First-principles data

| crystal | symmetry | method | magnetic moment [μB/atom] |
|---|---|---|---|
| RbNi3O6 | P63/mcm | r2SCAN+rVV10 | 0.00 |
| orthorhombic Mg2ZnP2 | Pbcn | r2SCAN | 0.00 |
| rhombohedral Ba4ZnTiOs2O12 | R-3m | r2SCAN+U | 0.00 |
| monoclinic Th7Sb4Te8 | Pm | r2SCAN+rVV10 | 0.00 |
| MnCoB | Fmmm | r2SCAN | 0.63 |
| triclinic Ca5Fe3O12 | P-1 | r2SCAN+U | 0.50 |
| trigonal KFeWO5 | P321 | r2SCAN+U | 0.00 |
| tetragonal MgTaNb | P4/nmm | r2SCAN | 0.00 |
| monoclinic Cs2Mn3Cl8 | C2/m | r2SCAN+U+rVV10 | 0.00 |
| trigonal KCo2ScS4 | P-3m1 | r2SCAN | 0.00 |
| rhombohedral Cs2CaLaBr6 | R3m | r2SCAN | 0.00 |
| monoclinic PdBF7 | P21 | r2SCAN | 0.03 |